{"formula": "Ba3AgBiO6", "sg": "R-3c", "xc": "DFT-r2SCAN", "band-gap shift per unit pressure [meV/GPa]": 22.4, "calculated bandgap volume deformation potential αV [eV]": -1.94, "calculated V(∂Eg^dir/∂V) [eV]": -2.44, "modulus of hydrostatic compression [GPa]": 86.7}
{"formula": "Fe2GeO5", "sg": "P-1", "xc": "r²SCAN+U", "band-gap shift per unit pressure [meV/GPa]": 2.8, "calculated bandgap volume deformation potential αV [eV]": -0.40, "calculated V(∂Eg^dir/∂V) [eV]": 0.56, "d(log moment)/d(log volume)": 0.04, "modulus of hydrostatic compression [GPa]": 142}